IGZO [R3m, rhombohedral], substitutional S on the O site (S<sub>O</sub>), 1×10²⁰ cm⁻³ neutral defects on Ga1Zn3-coordinated oxygen sites of the ordered structure; PBEsol (partly with r2SCAN force constants) + T-matrix and Boltzmann transport (remark: the same calculation in r2SCAN missed its lab check; the real, disordered material conducts heat much less well); lattice contribution to the thermal conductivity in the c direction at 300 K: 15.6 W/mK